DFT results

| Crystal | Symmetry | System | Theory | Remark | Result |
|---|---|---|---|---|---|
| rhombohedral Ca$_{2}$LaTaO$_{6}$ | R$\bar{3}$ | - | HSE06 hybrid DFT | - | calculated min. direct gap 5.535 eV; hole effective mass m$_{h}$* harmonically averaged over directions 2.644 m0 |
| Mg4Mn4Si3Ge | I4mm | - | r2SCAN meta-GGA | not the ground state; doubtful: the cells may be in different spin or electronic states, so their differences needn't come from the stated change | min. optical phonon freq. at Γ (imag. as negative) 110.2 cm^-1 |
| wolframite-type ScNbO$_{4}$ | - | biaxial ε$_{∥}$ = +1%, (001) plane | r2SCAN meta-GGA | - | min. optical phonon freq. at Γ (imag. as negative) 137.3 cm^-1; direction-averaged optical dielectric constant 4.966; mean long-wavelength refractive index 2.228 |
| tetragonal Sr$_{4}$IrAu | P4/mmm | - | r2SCAN meta-GGA | - | lattice constant a 5.219 Å; length of lattice vector c 7.456 Å; mass per unit volume 6.048 g cm⁻³; avg. NN distance r$_{NN}$ 3.167 Å |